| Formula | System | Functional | Remark | +6/+4 trap level above the valence band edge of amorphous InGaZnO4 [eV] |
|---|---|---|---|---|
| defect complex of an oxygen vacancy and an added selenium atom near the a-SiO2/a-InGaZnO4 heterointerface | d_int = 1.3 Å (in a-InGaZnO4, from interface #1) | HISS | one site in one model; the passivant doesn't stay bonded at the defect; includes a wider rearrangement of the stack; an unsure charge correction; the same calculation in HSE06 missed its lab check | 1.81 |